Computed values

| crystal | space group | theory | result |
|---|---|---|---|
| C₂₂H₂₈Cl₆O₂Sn₂ | P1̄, no. 2 | HSE06 hybrid DFT | theoretical electronic band gap 3.62 eV |
| VMo4 | R-3m | r2SCAN meta-GGA | ε″ (interband, 3 eV) 23; ε″ (interband, 5 eV) 17 |